Zr₃S₂Te₄ (P3m1) was studied in rVV10, where its V/N equals 29 Å^3/atom.
Ta₆MoRh intermetallic (Cmmm) was studied in r2SCAN-L, where its V/N equals 17 Å^3/atom.